When Mo<sub>2</sub>Al<sub>3</sub>B<sub>10</sub> (#191) is calculated with r2SCAN with the coupling to phonons, the electronic heat capacity coefficient γ<sub>el</sub> (r2SCAN functional) is 19.03 mJ/(mol K²).